Computed values

crystal; symmetry; system; method; remark; DOS within ~0.2 eV of EF [states/eV per atom]
Se₂Ta; P6₃/mmc; 2D sheet, 3 ML; optB88-vdW; -; 0.817
HfTe₂; P3̄m1; 2D sheet, 1L nanosheet; DFT (LDA); -; 0.300
CoNi₂Si₆; Immm; (100) slab, film 5.7 angstroms in thickness; vdW-DF-C09; doubtful; 0.498
B19 IrMo; Pmma; (110) slab, film 7.1 angstroms in thickness; DFT-PBE; -; 1.096